DFT results

Compound, Space group, System, Method, Remark, Result
the gas-phase dissociative electron attachment e⁻ + MoOCl(NEtMe) → MoO(NEtMe)⁻ + Cl, -, -, B2GP-PLYP-D3(BJ)//ωB97X-D3(BJ), not checked against measurements; a ground state's spin is unsure; spin-contaminated, 0 K thermochemical limit for the reaction 3.78 eV
"F interstitial defect in amorphous InGaZnO₄, cooling rate = 270 K/ps", -, "charge -1, as a fluoride ion, with F bonded to Ga at 2.05 Å, Ga at 2.07 Å, Zn at 2.12 Å", r2SCAN, a learned potential made the glass, "ω_max of the defect (harmonic, host fixed) 382 cm⁻¹; Bader charge of that F -0.80 e"
amorphous In-Ga-Zn oxide (In:Ga:Zn = 1:1:4), -, "Zn atom (with a share of the trapped electrons; neighbours O at 1.98, 2.01 and 2.09 Å; nearest metal Zn at 2.57 Å; 4.43 Å from the defect) at interstitial H (charge -1; as a hydroxyl; nearest metals Zn at 2.5 Å, Zn at 2.5 Å, Zn at 2.5 Å, Zn at 2.6 Å and Zn at 3.1 Å)", LAK on r2SCAN geometries, "such values missed their lab check; a learned potential made the glass; metals trap two of the electrons, and in HSE06 such forms are almost never as stable as charge +1", nuclear quadrupole coupling constant C_Q of ⁶⁷Zn 17.5 MHz; EFG asymmetry parameter η 0.60
gas-phase reaction Mg(NMe2)2 → Mg(NMe2) + NMe2, -, -, r2SCAN-D4//PBE0-D3(BJ), not checked against measurements, reaction enthalpy for bond cleavage at 298 K 248.1 kJ/mol
Cu, Fm-3m, "adsorbed atomic Cl on the (111) surface, unreconstructed, with the A step (close-packed, with a square microfacet), on the vicinal (557) surface with terraces 12.4 Å wide, one Cl per 7.6 Å of step, with Cl at the step, in an hcp hollow, bonded to 2 Cu of the terrace and 1 Cu of the step's foot", PBEsol, -, "z − z(unrelaxed step edge) -0.19 angstrom; signed horizontal distance from the ideal, unrelaxed step edge (downhill positive) 3.12 angstrom; shortest chlorine-copper distance 2.33 angstrom"
gas-phase dissociative electron attachment e⁻ + Rh(C5Me5)(cod) → Rh(cod) + C5Me5⁻, -, "cod: 1,5-cyclooctadiene", ωB97M-V//ωB97X-D3(BJ), not checked against measurements, 0 K thermochemical limit for the reaction 2.69 eV
gas-phase reaction Fe(Me-amd)3 → Fe(Me-amd)2 + Me-amd, -, "Me-amd: N,N'-dimethylacetamidinato", ωB97M(2)//PBE0-D3(BJ), not checked against measurements; a ground state's spin is unsure, reaction enthalpy for bond cleavage at 298 K 180.5 kJ/mol
monolayer MoTe2, -, -, HSE06+D3(BJ)//r2SCAN+rVV10, "a thin slab's edges, which may be those of its other face", valence band maximum relative to the vacuum level -5.21 eV; conduction band minimum relative to the vacuum level -3.70 eV
a 3-atom Sn cluster on graphene, -, lowest heaped or upright form, r2SCAN+rVV10, "the heaped form may be barely stable, or a saddle", "shortest intracluster Sn–Sn distance 2.83 angstrom; shortest interatomic distance to C in the surface 3.64 angstrom; sum of the Bader charges of the cluster atoms 0.04 e; sum of the Hirshfeld spin moments of the cluster atoms 1.9 Bohr magnetons; cluster–support adhesion energy, E_adh (gas-phase cluster fixed in the adsorbed geometry as reference, positive for binding) 0.38 eV"
aqueous-phase Mo–O bond scission in the MoO₃ cluster model MoO₂(OH)-OMoO₂OH by CH3COOH, -, "plus 3 explicit H2O, etchant conc. 1 M, route beginning with attachment of the incoming group to the metal", LC-ωPBE-D3(BJ)/SMD//B3LYP-D4, "this method missed its lab check; the change with temperature is unreliable; rough, as its top isn't a saddle; B3LYP-D4 and ωB97M-V disagree, so the saddle may be misplaced; the metal has fewer neighbors than in many solids, so may react far more easily than its film; the metal may hold too few waters; ωB97M-V's barriers on metals are below measured ones; forms with a further bridge, which can be much lower, were left out", log10 of the Eyring rate constant per bond (s⁻¹) at 80 °C and 1 M etchant 3.5
non-polar orthorhombic (Pbcn) HfO2 with Ta on 6.25% of the cation sites and N on 3.12% of the anion sites, -, "stress-free, one quasi-random Hf30Ta2O62N2 cell", HSE06 on r2SCAN+rVV10 geometries, not checked against measurements, "highest occupied level relative to that of the polar Pca2_1 phase, aligned at the anions 0.01 eV; CBM relative to the polar Pca21 phase's CBM, anion-aligned 0.18 eV"
Mo(C6H6)2 adsorbed on Mo/N-terminated β-Mo2N(001), -, -, rev-vdW-DF2, -, "shortest C-Mo distance (adsorbate C, surface Mo) 2.33 angstrom; shortest H-Mo distance (adsorbate H, surface Mo) 2.06 angstrom; max. Mo-C bond length (adsorbate) 2.35 angstrom; maximum C-C bond length within the adsorbate 1.49 angstrom; max. C-H bond length (adsorbate) 1.16 angstrom"
clean W(110), -, "MoCl5 adsorbed on a full inhibitor layer of benzenethiol (bound by PhSH → C6H5* + S* + ½ H2; 2.0 per nm²), A = 1.48 nm² per cell", optB88-vdW//r2SCAN+rVV10, "not checked against measurements; the inhibitors move aside, over an unknown barrier", "molecular adsorption energy, E(surface + molecule) − E(surface) − E(molecule) -1.80 eV"
gaseous SeO2(OH)2, -, name: dihydroxodioxoselenium, binary-encounter-Bethe (BEB) theory on Hartree-Fock orbitals with an ωB97M-V threshold, not checked against measurements, maximum total electron ionization cross section σ_max 8.33 Å²; incident electron energy at maximum ionization cross section 100 eV
gas-phase reaction YCp3(NH2Me) → YCp3 + MeNH2, -, -, CCSD(T)//PBE0-D3(BJ), not checked against measurements, reaction enthalpy for bond cleavage at 298 K 85.6 kJ/mol
H_i near the interfaces of the ZrO₂/SiO₂/Si(001) stack, -, "1.7 Å into the amorphous SiO2 from interface 1, the upper (001) face of Si against SiO2, bonded to 1 O at charge +1, bonded to 1 Si at charge -1", HSE06, one site in one model; shallow levels aren't counted; probably a metastable form; its depth differs with its charge, equilibrium charge state at EF = E_VBM of Si 1 e; equilibrium charge state at EF = EC in Si -1 e
bare Co(0001), -, "reaction [C4H9S]* + HfCl4 → Cl* + [C4H9S]HfCl3 at a full inhibitor layer of butanethiol (bound by BuSH → C4H9S* + ½ H2; 6.1 per nm²), less one molecule per cell,, 1.47 nm² cell, gas at 10 Pa", transition-state theory on optB88-vdW//r2SCAN+rVV10, "not checked against measurements; from a constrained structure, not a true saddle; the products lie above the transition state; the separated products may be too high; the top may be a constrained point on the way into the layer; with estimated vibrations", "base-10 logarithm of the per-site net rate in s⁻¹ at 150 °C, assuming no competing reactions -11.7; base-10 logarithm of the per-site net rate in s⁻¹ at 250 °C, assuming no competing reactions -8.2; base-10 logarithm of the per-site net rate in s⁻¹ at 350 °C, assuming no competing reactions -5.9"
cyclo[CH(O)CHCHCHCHCH]* + * → cyclo[CCHCH(O)CHCHCH]* + H* over Ir(211), -, -, optB88-vdW//rev-vdW-DF2, the same calculation in rev-vdW-DF2 missed its lab check, activation energy (Ea) relative to the adsorbed reactant state 0.87 eV
O-vacancy defect near the interface of an amorphous HfO₂ film on amorphous Al₂O₃, -, "4.1 Å inside amorphous HfO₂ from interface 2, site with 3 bonds to Hf, EF set at EV of amorphous HfO₂, exchange with O₂ molecules", r2SCAN, one site in one model; not checked against measurements, defect formation energy in charge state +1 2.46 eV; defect formation energy in charge state 0 6.52 eV
amorphous oxide with a metal composition of In:Ga:Zn = 1:1:2, -, "In atom (bonded to 5 O at 2.04 to 2.20 Å) (the higher in coupling of 2 such), defect-free, melt-quenched sample 5", HSE06 on r2SCAN geometries, "such values missed their lab check, which had only other elements; a learned potential made the glass", ¹¹⁵In quadrupole coupling C_Q (eQV_zz/h) 241 MHz
gaseous Mo(cyclo[NSiH2NHSiH2])Cl4, -, -, ωB97X-D3(BJ), -, dipole moment μ 6.30 D
otherwise clean Si(001)-(2×1) surface, -, "reaction SiH3* → SiH2* + H* (decomposition of an adsorbed fragment; the group's H moves to a surface Si atom that is three or more bonds from its site, and its Si atom bonds to a surface Si atom that is two bonds from its site) at the two atoms of one dimer (Ge-SiH3 and Ge-H), A = 2.36 nm² per surface cell", RPBE//r2SCAN+rVV10, r2SCAN+rVV10 missed its lab check on barriers; a bare dimer is flat rather than buckled in some state; a lower path may exist; a spin crossing wasn't calculated, energy barrier 1.08 eV; activation energy of the reverse reaction 1.40 eV
breaking of the Si–O bond by an aqueous HF₂⁻ ion in a Si(NH₂)₃-OSiH₃ cluster representing silicon oxynitride, -, "with 3 extra explicit water molecules and 1 M etchant, via an associative route other than the lowest route identified", LC-ωPBE-D3(BJ)/SMD//B3LYP-D4, this method missed its lab check, "overall free-energy barrier ΔG‡ (25 °C, largest climb from the reactants or any earlier minimum) 90.0 kJ/mol"
SiMe3F adsorbed on bare NiAl(110), -, associative (non-dissociative) adsorption at 1.08 nm⁻², vdW-DF2, the same calculation in r2SCAN+rVV10 missed its lab check, adsorption energy (negative if bound) -0.36 eV
O adatom on the Ru(101̄5) surface with an initial O areal density of 14.8 nm⁻², -, in-plane cell area 1.35 nm², RPBE//rev-vdW-DF2, "the same calculation in rev-vdW-DF2 missed its lab check on clean surfaces; the layer rearranges into a higher form than its reference, and a lower one may exist; the search may have missed a lower arrangement of the layer", formation energy referenced to gas-phase H₂O and H₂ 2.46 eV; coverage-induced change in adsorption energy from the clean surface (positive if weaker) 2.92 eV
single Mg-for-Ni substitution 0.5 Å under the mixed Ni–Si termination of NiSi(111), -, lattice parameters b < a < c, rev-vdW-DF2, a host atom moved far off its site, Mg height above the topmost atoms of the clean surface -0.04 angstrom; distance of Mg from the ideal lattice position 0.66 angstrom; distance between Mg and the closest Ni atom 2.58 angstrom; distance between Mg and the closest Si atom 2.68 angstrom; Bader net atomic charge Q(Mg) 1.44 e; largest atomic displacement in the host lattice 1.27 angstrom
the reaction SiF2CH3* → SiFCH3* + F* on Si-terminated C49-TiSi2(021) (axes a < c < b), -, -, rev-vdW-DF2, not checked against measurements, reaction energy for separately adsorbed reactants and products 0.14 eV
OH-terminated α-cristobalite SiO₂(101) bearing 4.9 single Si–OH groups per square nanometer, -, "N atom (in C4H12N2Sn; bonded to 2 C and Sn) of the adsorbed product of the step O-Sn(NMe2)3* + H → O-Sn(NMe2)2* + HNMe2 (earlier: Sn(NMe2)4 binds at O-H and loses NMe2 as HNMe2), surface coverage 0.61 nm⁻²", PBEsol ΔSCF on r2SCAN+rVV10 geometries, not checked against measurements; the product may have lower forms; about the mean of a spin-split line, "N 1s XPS peak shift in binding energy, referenced to the N site bonded to 2 C and Sn in the gas-phase TDMASn precursor 0.16 eV"
B-Nb₂O₅, -, interstitial Cl atom, DD-RSH-CAM, a lower state may be missing; an unsure finite-size correction; this method missed its lab check, (5+/1+) thermodynamic transition level above the valence band edge 2.10 eV; (5+/1+) thermodynamic transition level below the conduction band edge 2.87 eV
Mo_Hf defect in a free-standing 1T-HfS₂ monolayer, -, -, rev-vdW-DF2, such values missed their lab check, (0/1-) thermodynamic transition level above the valence band edge 0.65 eV; (0/1-) thermodynamic transition level below the conduction band edge 0.58 eV; position of the 0/-1 defect transition level relative to E_vac -5.87 eV
perovskite BaTiO3 with 5 Ca for Ba in 8 formula units, -, "one quasi-random cell, stress-free, space group Pmm2", HSE06 on r2SCAN+rVV10 geometries, not checked against measurements, calculated bandgap 3.54 eV
"model native oxide of Cu: Cu₂O(100), bridging OH coverage 5.6 per nm²", -, "reaction Ru(tmm)(CO)3 → Ru(tmm)(CO)2* + CO (Ru(tmm)(CO)3 = tricarbonyl(trimethylenemethane)ruthenium) at a full inhibitor layer of 3-hexyne (bound by hexyne + H* → C6H11*; 2.8 per nm²), surface cell area 1.43 nm², p = 10 Pa", transition-state theory on r2SCAN+rVV10, not checked against measurements; a higher saddle may lie on the way; an unconfirmed saddle; the separated products may be too high; with estimated vibrations, "base-10 logarithm of the per-site net rate in s⁻¹ at 150 °C, assuming no competing reactions -27.3; base-10 logarithm of the per-site net rate in s⁻¹ at 250 °C, assuming no competing reactions -22.3; base-10 logarithm of the per-site net rate in s⁻¹ at 350 °C, assuming no competing reactions -18.9"